formula  case  method  remark  distance between the attacked B and the leaving N [Å]  r(B_attacked–H_mol) for the molecule's attacking atom [Å]  d(H_attacking–H_transferred) [Å]  d(N_leaving–H_transferred) [Å]
Si₂₈B₂₄N₅₄C₈H₁₀ model of amorphous SiBCN with 8 at.% hydrogen  reaction B-N + H2 → B-H + H-N of one molecule with one B-N bond, at one 1.49 Å bond picked as typical, with the attacked B bonded to 2 N and 1 C, and the leaving N to 1 B and 2 Si at angles of 104° and 129° to the bond, with the molecule beside it, before it reacts  r2SCAN+rVV10  the glass is a bond-switching model  1.49  3.75  0.75  4.26